HgTaS$_{2}$ (#194) / PBEsol / mean atomic volume 20.6 A^3/atom
Cs2AgBiI6 (I4/m) / r2SCAN+rVV10 / mean atomic volume 42.8 A^3/atom
rhodium vanadate (#9), no spin / r2SCAN+rVV10 / mean atomic volume 10.2 A^3/atom
Si$_{3}$P$_{2}$ (#11) / r2SCAN / mean atomic volume 21.2 A^3/atom
Sr$_{2}$SnSiO$_{6}$ (#225) / HSE06 / mean atomic volume 11.3 A^3/atom
Pt$_{3}$Al$_{4}$ (#123) / r2SCAN / mean atomic volume 15.6 A^3/atom
Rb$_{2}$KMoO$_{3}$F$_{3}$ (#146) / r2SCAN / mean atomic volume 17.8 A^3/atom
Y3MgN (Pm-3m) / PBE / mean atomic volume 23.2 A^3/atom
Li$_{2}$CuSiP (#38) / r2SCAN / mean atomic volume 15.8 A^3/atom
ThCH (P-3m1) / r2SCAN+rVV10 / mean atomic volume 15.0 A^3/atom
Li$_{2}$CaCeF$_{8}$ (#82) / r2SCAN+rVV10 / mean atomic volume 12.1 A^3/atom
Ga$_{2}$GeTe (#122) / r2SCAN / mean atomic volume 26.5 A^3/atom